WC predicts that cubic IrTiP [F-43m] has a K_0 of 199 GPa.
PET-OMAD-S (machine-learned potential) predicts that cubic AuBa2P [Fm-3m] has a K_0 of 42 GPa.
PET-OMAD-S (machine-learned potential) predicts that orthorhombic AlCuTi [Immm] has a K_0 of 118 GPa.
DFT (PBEsol) gives orthorhombic Mn3MgSTe3 [Amm2] (remark: not the ground state) a K_0 of 45 GPa.
rVV10 predicts that monoclinic Pb2CaBr2Cl4 [Cm] has a K_0 of 20 GPa.
DFT (PBEsol) predicts that rhombohedral RhAgS2 [R-3m] has a K_0 of 104 GPa.
DFT (PBEsol) predicts that cubic AlYLaAg [F-43m] has a K_0 of 61 GPa.
PET-MAD-S 1.6 (machine-learned potential) gives tetragonal Ru2HfAs2 [I4/mmm] a K_0 of 181 GPa.
DFT (LDA) gives monoclinic ordered Sn0.25Si0.375Ge0.375 [Cm] a K_0 of 70 GPa.
PET-OMat-S (machine-learned potential) gives tetragonal GaZn2Nb [P4/mmm] a K_0 of 121 GPa.
PET-OMat-S (machine-learned potential) predicts that Mg2NbRh4In [P4/mmm] has a K_0 of 151 GPa.
hybrid DFT (HSE06) gives tetragonal Au5Ta [P4/mmm] a K_0 of 164 GPa.
MACE-MPA-0 (machine-learned potential) predicts that trigonal Ga6N2PAs3 [P3m1] has a K_0 of 79 GPa.
PET-OMat-S (machine-learned potential) gives cubic Fe4MnEr [F-43m] a K_0 of 85 GPa.
PET-OMAD-S (machine-learned potential) predicts that cubic Zr3HfN [Pm-3m] has a K_0 of 133 GPa.
PET-OMat-S (machine-learned potential) gives Ti6Ga2N [P-3m1] a K_0 of 132 GPa.
DFT (PBEsol) predicts that rhombohedral SnPb3MgS5 [R3m] has a K_0 of 63 GPa.
PET-OMAD-S (machine-learned potential) gives orthorhombic MoTa2Si6 [C222] a K_0 of 184 GPa.
DFT (PBEsol) gives rhombohedral PdBaH6 [R-3m] a K_0 of 33 GPa.
DFT (PBEsol) gives Sc2InYN4 [P4mm] a K_0 of 182 GPa.
PET-OMAD-S (machine-learned potential) predicts that cubic PdBi2 [Fm-3m] has a K_0 of 77 GPa.
PET-MAD-S 1.6 (machine-learned potential) gives tetragonal AlGa2InSb4 [I-4] a K_0 of 47 GPa.
DFT (r2SCAN) predicts that tetragonal Pd2La2PSbO2 [P4mm] has a K_0 of 85 GPa.
hybrid DFT (HSE06) gives orthorhombic Ru5Ta [Cmmm] a K_0 of 317 GPa.
rVV10 predicts that trigonal Sn2Hf3S5Se5 [P3m1] has a K_0 of 36 GPa.
DFT (LDA) gives tetragonal ordered Mg0.2Zn0.8O [I-4] a K_0 of 159 GPa.
DFT (PBEsol) predicts that orthorhombic Pb4SeS2Te [Cmmm] has a K_0 of 54 GPa.
DFT (r2SCAN) predicts that monoclinic ordered HgSe0.75Te0.25 [Cm] has a K_0 of 44 GPa.
PET-MAD-S 1.6 (machine-learned potential) predicts that orthorhombic VLi3S2Se2 [Cmm2] has a K_0 of 13 GPa.
PET-OMAD-S (machine-learned potential) gives monoclinic Nb2Se3 [P21/m] a K_0 of 83 GPa.
PET-OMat-S (machine-learned potential) predicts that tetragonal Sn4Re [I4/mmm] has a K_0 of 72 GPa.
DFT (PBEsol) predicts that trigonal Nb3VC2P2 [P3m1] has a K_0 of 241 GPa.